Simulation summary

Ni6Fe3Si3O16 (C2)
functional: HSE06 hybrid DFT
formation energy from the elements: -1.99 eV/atom

rhombohedral CaBi2Te2S2 (R-3m)
functional: rev-vdW-DF2
calculated VBM–CBM gap: 0.89 eV